## WMoRh$_2$ [Pmmm, orthorhombic]
HSE06 results
Debye temperature from elastic constants: 483.7 K

## ZrPt$_2$Cu [I4/mmm, tetragonal]
HSE06 results
Debye temperature from elastic constants: 315.6 K

## Ca$_2$AuGa$_3$ [Cm, monoclinic]
PBEsol results
Debye temperature from elastic constants: 288.0 K

## Ga4S4TeSe [Imm2]
LDA results
Debye temperature from elastic constants: 258.8 K

## ZrV$_2$C [Cmcm, orthorhombic]
PBEsol results
Debye temperature from elastic constants: 583.8 K

## Ba$_2$SH$_2$ [I4/mmm, tetragonal]
PBEsol results
Debye temperature from elastic constants: 234.6 K

## HfRhPtZn [I$\bar{4}$m2, tetragonal]
HSE06 results
Debye temperature from elastic constants: 313.7 K

## KScTe2 [P63/mmc]
HSEsol results
Debye temperature from elastic constants: 224.8 K

## Ca$_2$PtSe [R$\bar{3}$m, rhombohedral]
PBEsol results
Debye temperature from elastic constants: 244.8 K

## SrBe$_2$P$_2$ [P$\bar{3}$m1, trigonal]
PBEsol results
Debye temperature from elastic constants: 523.1 K

## Al2NP [R3m]
HSE06 results
Debye temperature from elastic constants: 657.7 K

## Li$_3$Sr$_3$P$_2$Sb [P$\bar{6}$2m, hexagonal]
vdW-DF2 results
Debye temperature from elastic constants: 304.6 K